Calculated properties

the reaction CCHC(C)O* → CCHCO* + C* on Ru(10-15) by optB88-vdW//rev-vdW-DF2 (remark: the same calculation in rev-vdW-DF2 missed its lab check) → activation barrier from the adsorbed reactant 1.25 eV